GGA-PBEsol predicts that Mn2FeAl3 (P4/mmm, #123) has a bulk modulus of 159 GPa.
r2SCAN meta-GGA predicts that Ti3V (Pmmn, #59) (no spin) has a calculated band gap of 0.00 eV.
r2SCAN meta-GGA predicts that L12 CoPt3 has a ΔHf of -0.13 eV/atom.
r2SCAN meta-GGA predicts that Na4RuO4 (I4/m) has a shear modulus G of 31 GPa and a Young's modulus of 78 GPa.
r2SCAN meta-GGA predicts that the (211) surface plane of iridium monosilicide (Pm-3m, #221) (remark: perhaps lowered by a distortion) has a surface energy σ of 0.14 J m-2.
diffusion Monte Carlo on cohesion (with LDA's fixed nodes) predicts that Cs3Ca2I2Br5 (I4/mmm, #139) has a diffusion Monte Carlo cohesive energy of 3.47 eV/atom.
r2SCAN meta-GGA gives the (20-21) surface of LaAg2Al3 (P6/mmm) a workfunction of 3.82 eV.
r2SCAN meta-GGA predicts that HfMn2Ga5 (I4/mmm) (no spin) has a ΔHf of -0.02 eV/atom.